Simulation summary

Within PBEsol on r2SCAN+rVV10 geometries, the short-circuited TiN(111)/Pca2_1-Hf0.5Zr0.5O2(001)/TiN(111) heterostructure with each electrode terminated by its Ti plane (8 cation planes thick, ordered alloy, rock-salt TiN strained to fit the film, abrupt single-domain model, polarization counted from cubic fluorite, with 1/6 O added for each outermost cation at its top interface, polarized away from the top interface) (remark: the same calculation in HSE06 missed its lab check; the film became distorted at an interface) is found to have an E_C − E_F at the interface that the polarisation points away from of 0.74 eV and a Φ_n (P pointing toward the interface) of 0.33 eV.